According to DFT-r2SCAN, V_O defect in the interface region of GeO₂ on Ge(001) (0.6 Å into the amorphous GeO2 from interface 1, total charge 0, reaction: among the atoms of Ge-Ge + NH3, a step that breaks N-H and forms Ge-H) (remark: one path at one site in one model; a more direct path may be much lower; an end point may not be fully relaxed; not checked against measurements) has an energy of the transition state relative to the neutral site alone and NH3 in the gas of -0.23 eV.

According to DFT-HSE06, an O vacancy near the SiO₂/Si(001) interface (model 3) (0.9 Å into the Si from interface 1, total charge 0, reaction: among the atoms of Si-Si + NH3, a step that breaks N-H and forms Si-H) (remark: one path at one site in one model; a more direct path may be much lower; not checked against measurements) has an energy of the transition state relative to the neutral site alone and NH3 in the gas of 0.35 eV.